Computed values

| compound | space group | theory | isomer shift of ¹²¹Sb [mm/s] |
|---|---|---|---|
| CoO<sub>8</sub>SbSr<sub>4</sub> | Cmmm | r2SCAN+rVV10, calibrated | 8.21 |